Calculated properties

## Cl at the asymmetric 52.2° grain boundary (3 -4 0)/(2 -11 10) (Σ75) in bcc Mo, lowest arrangement found, 1.34 solute atoms per nm²
r²SCAN results
remark: not checked against measurements; the solute changed the boundary's structure; a lower structure may exist
average E_seg per solute atom with respect to the preferred site in bulk Mo, negative if bound: -2.98 eV